Simulation summary

crystal & space group & method & magnetic moment [μB/atom] \\
\hline
orthorhombic CuGaGe$_{2}$P$_{4}$ & Pmm2 & HSE & 0.0 \\
CaCu2CdZn2 & Cmmm & r²SCAN & 0.0 \\